DFT results

Crystal  Symmetry  Case  Theory  Ionisation energy by G0W0 [eV]  Electron affinity by G0W0 [eV]
N5 Nb2 Ta1  #63  (110)-oriented surface, against: water  G₀W₀@r²SCAN, with the vacuum from r²SCAN  6.41  4.82